Calculated properties

formula  case  theory  remark  result
Zn diffusion along the Σ11 (113)[1-10] symmetric tilt grain boundary in fcc Rh  -  PBEsol  the same calculation in r2SCAN missed its lab check  substitutional Zn energy relative to the most stable Zn site there 0.00 eV; energy of the Zn_Rh–V_Rh pair relative to the most stable Zn state there 1.60 eV
Zn diffusion along the Σ17 (410)[001] symmetric tilt grain boundary in fcc Cu  -  r²SCAN  this method missed its lab check  substitutional Zn energy relative to the most stable Zn site there 0.00 eV; energy of the Zn_Cu–V_Cu pair relative to the most stable Zn state there 0.42 eV; Zn interstitial(cy) energy relative to the Zn ground-state configuration there 0.35 eV
Zn diffusion along the coincidence interface of Cu(111) with O-terminated α-quartz SiO2(0001)  4:1 surface unit cells, twist angle 0°, in-plane strain in SiO2 of 2.8% and 2.8%  RPBE  the same calculation in r2SCAN missed its lab check; an idealized interface  substitutional Zn energy relative to the most stable Zn site there 0.00 eV; energy of the Zn_Cu–V_Cu pair relative to the most stable Zn state there 0.06 eV; Zn interstitial(cy) energy relative to the Zn ground-state configuration there 0.30 eV
zinc interfacial diffusion at the coincidence-lattice interface of Rh(111) against Al-terminated Al2O3(0001) in its α phase  3:1 surface unit cells, twist angle 30°, in-plane strain in Al2O3 of -2.2% and -2.2%  PBEsol  the same calculation in r2SCAN missed its lab check; an idealized interface; the cell's two interfaces act on each other across the thin layer  substitutional Zn energy relative to the most stable Zn site there 0.00 eV; energy of the Zn_Rh–V_Rh pair relative to the most stable Zn state there 0.48 eV